Simulation summary

amorphous SiO2 with 4.1 OH/nm², reaction O-H* + HfCp2Me2 → O-Hf(C5H5)2Me* + CH4 (HfCp2Me2 = bis(cyclopentadienyl)dimethylhafnium) at a full inhibitor layer of (dimethylamino)trimethylsilane (bound by SiMe3(NMe2) + H* → SiC3H9* + C2H7N; 2.8 per nm²), at a gas pressure of 10 Pa, in a 1.45 nm² simulation cell
functional: transition-state theory on r2SCAN+rVV10
remark: not checked against measurements; an upper limit; from a constrained structure, not a true saddle; one patch of a glass that a learned potential made; the slab has a lower form; the true top may be higher; with estimated vibrations
Ea(from adsorbed state, 250 °C) in the Arrhenius rate law: 2.45 eV
log10(ν / s⁻¹) of the reaction out of the adsorbed state at 250 °C: 12.1
log10[k(250 °C)/s⁻¹] for the adsorbed precursor state reacting: -11.6
log10 of the reaction probability per surface collision at 250 °C: -24.8